PBEsol + Boltzmann transport with a constant relaxation time run on Lu5Ge3C (P63/mcm), r2SCAN structure (remark: the same calculation in r2SCAN missed its lab check on Hall coefficients for a constant mean free path; so anisotropic that a polycrystal's value can lie far from the mean) finished: weak-field ordinary Hall coefficient at 295 K with the magnetic field along the a axis = 8.72 ×10⁻¹⁰ m³/C, low-field ordinary RH (295 K, H ∥ c) = 7.57 ×10⁻¹⁰ m³/C, low-field ordinary Hall constant at 295 K, averaged over field directions (positive if hole-like) = 8.34 ×10⁻¹⁰ m³/C
r2SCAN run on amorphous Ga2O3 (a-Ga2O3), O atom (bonded to 3 Ga; 3.43 Å from the defect) at interstitial H (charge +1; as a hydroxyl; nearest metals Ga at 2.3 Å, Ga at 2.4 Å, Ga at 2.4 Å, Ga at 2.8 Å and Ga at 3.0 Å) (remark: not checked against measurements; a learned potential made the glass; without the cell's charged background, about 0.2 eV higher per unit of positive charge; with the core hole its sign may differ) finished: initial-state chemical shift of the O 1s binding energy from its mean in the defect-free film = -0.04 eV, O 1s binding energy shift in the initial-state approximation, relative to the same atom without the defect = 0.07 eV
transition-state theory on HSE06-D3(BJ)//r²SCAN+rVV10 run on a-Ta2O5 with an OH site density of 4.7 sites/nm², reaction C4H12NSi* + H2O → C4H13NOSi + H* at a full inhibitor layer of bis(dimethylamino)dimethylsilane (bound by SiMe2(NMe2)2 + H* → SiC4H12N* + C2H7N; 3.1 per nm²), 1.27 nm² cell, gas at 10 Pa (remark: r2SCAN+rVV10 missed its lab check on layers' densities and losses; a higher saddle may lie on the way; one patch of a glass that a learned potential made; the loss may only thin the layer; the slab has a lower form; with estimated vibrations) finished: base-10 logarithm of the per-site net rate in s⁻¹ at 150 °C, assuming no competing reactions = -13.2, base-10 logarithm of the per-site net rate in s⁻¹ at 250 °C, assuming no competing reactions = -10.7, base-10 logarithm of the per-site net rate in s⁻¹ at 350 °C, assuming no competing reactions = -8.9, base-10 logarithm of the per-site net rate in s⁻¹ at 450 °C, assuming no competing reactions = -7.7
r²SCAN+rVV10//rev-vdW-DF2 run on the reaction CH3CH(CH3)NC(CH3)O* → CH3C(CH3)NC(CH3)O* + H* on Cu(111) (remark: the same calculation in rev-vdW-DF2 missed its lab check) finished: ETS − EIS, with the adsorbed reactant as initial state = 1.39 eV
B2GP-PLYP-D3(BJ)//ωB97X-D3(BJ) run on gaseous Mo(NH2)4, name: tetraamidomolybdenum finished: relative electronic energy of the triplet (singlet = 0) = 0.34 eV
LAK + Boltzmann transport with a constant relaxation time run on orthorhombic GePd2Y (Pnma, orthorhombic), r2SCAN structure, axes c < b < a (remark: the same calculation in r2SCAN missed its lab check on Hall coefficients for a constant mean free path; so anisotropic that a polycrystal's value can lie far from the mean) finished: weak-field ordinary Hall coefficient at 295 K with the magnetic field along the a axis = -12.4 ×10⁻¹⁰ m³/C, initial slope dρ_H/dB of the ordinary Hall resistivity for B ∥ b at 295 K (negative if electron-like) = 5.71 ×10⁻¹⁰ m³/C, low-field ordinary RH (295 K, H ∥ c) = -8.81 ×10⁻¹⁰ m³/C, low-field ordinary Hall constant at 295 K, averaged over field directions (positive if hole-like) = -5.18 ×10⁻¹⁰ m³/C
r²SCAN+rVV10 run on H-covered 4H-SiC(000-1) surface with steps one bilayer high, reaction SiH2Cl2(g) + H* → SiH2Cl* + HCl(g) (exchange with a surface group; the two bonds swap partners) at a surface Si atom at a step's edge, 2.62 nm² cell finished: TS distance between the two Si atoms that become bonded = 2.66 angstrom, transition-state interatomic distance of the Cl–H bond made in the reaction = 1.65 angstrom, TS bond length of the Si–Cl bond that is cleaved = 2.70 angstrom, TS bond length of the Si–H bond that is cleaved = 2.16 angstrom, lower bound on the imaginary mode frequency at the first-order saddle point = 837 cm^-1
optB88-vdW//rev-vdW-DF2 run on orthorhombic P2Sc3 (Pnma, orthorhombic) (remark: not checked against measurements) finished: formation enthalpy (from solid Sc and black phosphorus) = -1.4 eV atom⁻¹